Simulation summary

PtNi5GeSi5 (Pm), neutral Ni vacancy (site 4 of 5), 24-atom cell / r²SCAN / D(E) averaged from about 0.4 eV below to about 0.4 eV above E$_{F}$ 0.290 states/eV per atom